compound; symmetry; system; functional; remark; result; measured
orthorhombic GeWO4; Pnna; -; r2SCAN; -; formation energy -1.9 eV/atom; -
monoclinic LaSbSe4; P21/m; -; r2SCAN+D4; -; net magnetic moment 0.0 μB/atom; -
Ba2LuHfHO5; P4/mmm; -; r2SCAN; -; calculated band gap 4.0 eV; -
monoclinic MoBi31As16S32; Pm; -; r2SCAN+rVV10; -; "shear modulus 23 GPa; Young's modulus 57 GPa"; -
Mg2HfO4; P4122; -; r2SCAN+rVV10; -; volume 12 Å³/atom; -
Re4C2N; P63/mmc; rich: C; r2SCAN; -; "surface energy of the lowest termination of the easiest face at the C-rich limit 0.00 J/m²; work function of the lowest termination of the easiest face at the C-rich limit 7.36 eV"; -
rhombohedral Fe14Ca4O25; R32; -; r2SCAN+U; -; bulk modulus 162 GPa; -
hexagonal Cd3Hg; P63/mmc; -; r2SCAN+rVV10; -; bulk modulus 55 GPa; -
(113)-oriented tetragonal MgBaSb surface; P4/nmm; -; r2SCAN; -; surface energy 0.4 J/m2; -
orthorhombic Pt2USr; Pmmn; -; r2SCAN; -; calculated band gap 0.0 eV; -
monoclinic AuAgSe; C2/m; -; HSE06; -; calculated band gap 1.1 eV; -
Ba2PbTeO6; C2/m; -; r2SCAN+rVV10; -; formation energy -2.2 eV/atom; -
orthorhombic Mo2V2O11; Pmmn; -; r2SCAN+rVV10; -; net magnetic moment 0.0 μB/atom; -
orthorhombic Ga4La3Ba; Pmmm; -; r2SCAN+rVV10; -; "largest atomic moment 0.08 μB; magnetisation 0.03 T; size of the spin polarisation at Fermi level 25 %"; -
Mg3Si2O5(OH)4; P31m; -; r2SCAN; -; formation energy -2.4 eV/atom; Mg3Si2O5(OH)4 (chrysotile): formation enthalpy -4364.4 kJ/mol (298.15 K)
rhombohedral Zr3C2As2; R-3m; -; PBEsol; -; net magnetic moment 0.0 μB/atom; -
(321)-oriented orthorhombic Cd3K2Te4 surface; Pnma; -; r2SCAN+rVV10; perhaps lowered by a distortion; surface energy 0.4 J/m2; -
monoclinic Ti11ScCuO24; P21/m; -; r2SCAN+U; -; volume 11 Å³/atom; -
Er6Cu6BeSi5; P31m; -; r2SCAN; -; formation energy -0.6 eV/atom; -
monoclinic MgYSiO4F; C2/c; -; r2SCAN; -; net magnetic moment 0.0 μB/atom; -
monoclinic Cu3O4; C2/m; -; r2SCAN+U+rVV10; -; net magnetic moment 0.0 μB/atom; -
(031)-oriented orthorhombic LaNaSb2O7 surface; Imma; -; r2SCAN; -; surface energy 1.4 J/m2; -
monoclinic ZrZnK2Se3S; Cm; -; r2SCAN+rVV10; -; net magnetic moment 0.0 μB/atom; -
cubic Ag3GeO4; P-43n; neutral O-site vacancy, at the O-rich extreme; r2SCAN; -; formation energy 2.1 eV; -
ZnBe4Se5; I-4; -; r2SCAN; -; volume 18 Å³/atom; -
LiCaAlN2; P21/c; (104) surface; r2SCAN; -; ionization energy 3.4 eV; -
tetragonal TiZr3Ba4O12; P4/mmm; -; HSE06; -; calculated band gap 3.4 eV; -
hexagonal TaC; P63/mmc; -; PBEsol; -; net magnetic moment 0.0 μB/atom; -
orthorhombic Ti32PtBa7O72; Amm2; -; HSE06; -; calculated band gap 3.4 eV; -
tetragonal Sn2PbO6; P42/mnm; -; the Wannier-Mott model (on r2SCAN's masses and permittivity); by the Wannier-Mott model; calculated binding energy of the exciton that the optical gap counts 0.08 eV; -
(30-31)-oriented hexagonal Ru3LaB2 surface; P6/mmm; -; r2SCAN; -; work function 3.3 eV; -
orthorhombic NiSrO3; Pnma; -; r2SCAN+U; -; calculated least direct gap 2.10 eV; -